Simulation summary

compound; space group; case; theory; result
ordered Hf0.25Zr0.25Ti0.5Si; P-1, No. 2; -; r2SCAN; "lattice constant a 5.146 Å; b lattice parameter 6.760 Å; length of lattice vector c 7.404 Å"
NbMoB4; P6/mmm, No. 191; substitutional Hf impurity at the Nb site, sublattice concentration 1/4; PBEsol; "lattice constant a 3.082 Å; length of lattice vector c 6.507 Å; average bond length at the dopant site (12 nearest neighbors) 2.429 Å; atomic volume change ΔΩ/Ω0 0.917 %"
BiSbSeTe2; -; isolated sheet; PBEsol; "lattice constant a 4.208 Å; b lattice parameter 7.307 Å; z_max − z_min of the atomic positions 7.126 Å"
SmMn2Si2; I4/mmm, No. 139; substitutional Ge impurity at the Si site, sublattice concentration 1/10; PBEsol; "lattice constant a 3.886 Å; length of lattice vector c 10.44 Å; average bond length at the dopant site (5 nearest neighbors) 2.439 Å; atomic volume change ΔΩ/Ω0 0.771 %"
ordered Mg0.5Zn0.5Se; P3m1, No. 156; ε_biaxial = -0.8%, strain plane (0001); PBEsol; "lattice constant a 4.053 Å; length of lattice vector c 6.752 Å"
Ti4AlGeC2; P-6m2, No. 187; -; LDA; "lattice constant a 3.026 Å; length of lattice vector c 13.14 Å"
ordered AlAs0.75Sb0.25; Cm, No. 8; substitutional Cd impurity at the Al site (site 4 of 4), +1.2% biaxial strain in the (10-10) plane (indexed on the ordered cell), 1 in 16; PBEsol; "lattice constant a 7.043 Å; b lattice parameter 4.149 Å; length of lattice vector c 13.78 Å; average bond length at the dopant site (4 nearest neighbors) 2.618 Å; atomic volume change ΔΩ/Ω0 -0.173 %"
KNa2BN2; I4/mmm, No. 139; substitutional Zn impurity at the Na site, sublattice concentration 1/10; r2SCAN; "lattice constant a 4.278 Å; length of lattice vector c 9.942 Å; average bond length at the dopant site (4 nearest neighbors) 2.105 Å; atomic volume change ΔΩ/Ω0 0.313 %"
CoNiSi; F-43m, No. 216; -; PBEsol; lattice constant a 5.299 Å
ordered In0.25Ga0.75Te; P3m1, No. 156; substitutional Cl impurity at the Te site (site 4 of 4), 6.25% Cl-doped, under +2% (0001) epitaxial strain; PBE+D3(BJ); "lattice constant a 4.216 Å; length of lattice vector c 16.42 Å; average bond length at the dopant site (3 nearest neighbors) 2.666 Å; atomic volume change ΔΩ/Ω0 -0.436 %"
ordered SnS1.4Se0.6; Cm, No. 8; -; PBE+D3(BJ); "lattice constant a 13.42 Å; b lattice parameter 3.722 Å; length of lattice vector c 14.14 Å; ρ 4.972 g cm⁻³; nearest-neighbor distance averaged over all atoms 2.608 Å; angle between the a and c axes of the conventional cell 94.08 °"
ordered Ge0.1Si0.9; Cm, No. 8; substitutional Al impurity at the Si site (site 1 of 9), sublattice concentration 1/27; PBEsol; "lattice constant a 12.84 Å; b lattice parameter 3.859 Å; length of lattice vector c 9.470 Å; average bond length at the dopant site (4 nearest neighbors) 2.431 Å; atomic volume change ΔΩ/Ω0 0.831 %"